DFT results

Within PBE+D3(BJ), Li6AsPO8 (Pm) (remark: doubtful: it includes the strain energy of another functional's geometry) is found to have an E_mix (ref. Li3PO4 and Li3AsO4, both Pmn21) of 2.131 meV/atom.